r2SCAN + SOC predicts that B2 PdBe in Pm-3m (remark: not checked against measurements; the lattice has imaginary phonons at 295 K in one or more functionals) has a product of bulk resistivity and electron mean free path, ρ₀λ, for constant mean free path of 8.03 ×10⁻¹⁶ Ω m².
ωB97M-V/SMD//B3LYP-D4 gives the aqueous-phase reaction in which peroxyacetic acid oxidizes the Si–H bond of the silicon model cluster SiH2(SiH3)–H (explicit solvation by 3 extra waters, 1 molar etchant, oxidation in more than one elementary step) (remark: this method missed its lab check) a free energy of the pre-reaction complex with respect to the isolated reactants at 25 °C of 24.6 kJ/mol, a first transition-state free energy referenced to the reactants at infinite separation (silicon–oxygen bond formation, 25 °C) of 120.9 kJ/mol, a ΔG(separated reactants → intermediate adduct) at 25 °C of 101.6 kJ/mol, a relative Gibbs energy of TS2 at 25 °C (forming H-O, breaking Si-H and O-O, transferring H, separated reactants = 0) of 143.2 kJ/mol and a Gibbs free energy of the product complex relative to the separated reactants at 25 °C of -391.8 kJ/mol.
HSE06 on r2SCAN geometries predicts that an O atom (bonded to 3 Ga and 1 Zn at 1.89 to 2.12 Å) in amorphous InGaZnO4 quenched at 270 K/ps (non-defective cell, melt-quench realization 8) (remark: such values missed their lab check; a learned potential made the glass) has a nuclear quadrupole coupling constant C_Q of ¹⁷O of 3.17 MHz.
r2SCAN+rVV10 gives trichloro(cyclopentadienyl)hafnium adsorbed on a full inhibitor layer of acetylacetone (enol) (bound by Hacac → C5H7O2* + ½ H2; 2.7 per nm²) on clean (110) facet of W (1.48 nm² surface unit cell) (remark: not checked against measurements) an adsorption energy of the intact molecule, negative when bound of -0.57 eV.
DFT (PBEsol) predicts that Sn-substituted anatase TiO2 (1 Sn on Ti sites per 8 formula units) (epitaxial (001) film, 0% in-plane biaxial strain, P-42m symmetry) (remark: not checked against measurements) has an energy of the strained cell relative to the stress-free cell of 0.0 meV per formula unit and an average in-plane stress σ_avg (> 0 for tension) of 0.0 GPa.
BEEF-vdW on rescaled rev-vdW-DF2 geometries gives the P_Ir defect 4.4 Å below the Ir(111) surface (remark: the same calculation in rev-vdW-DF2 missed its lab check on pure metals) a ΔE for host + PH3(g) → host with P in place of one Ir + 3/2 H2(g) + Ir(s) of 1.12 eV.
r2SCAN ΔSCF on r2SCAN+rVV10 geometries predicts that a surface Si atom (bonded to 3 N, and to C of the adsorbate; 0.3 Å below the adsorbate-free surface's top heavy atom) beside intact adsorbed acetylacetone (enol) on clean (0001) surface of β-Si3N4 (adsorbed at a surface density of 0.67 × 10¹⁴ per cm²) (remark: its lab check passed, but had no case like this; the surface is metastable, as it has a lower form; at best metastable, as a reacted form is lower) has a Si 2p3/2 BE (vs. E_vac of the adsorbate-free surface, one-point calibration to experiment) of 106.74 eV, a Si 2p3/2 core-level shift with respect to the substrate line of -0.07 eV, a Si 2p3/2 XPS shift due to initial-state effects, measured from the substrate's own peak of 0.05 eV and a final-state (screening) contribution to the Si 2p3/2 binding energy shift from the substrate line of -0.12 eV.
RPBE + Boltzmann transport predicts that D022-TiGa3 in I4/mmm (remark: the same calculation in r2SCAN missed its lab check) has an electron-phonon resistivity at 673 K along [100] of 32.2 micro-ohm cm, a phonon-limited electrical resistivity along c at 673 K of 35.9 micro-ohm cm and a directionally averaged electron-phonon resistivity at 673 K of 33.3 micro-ohm cm.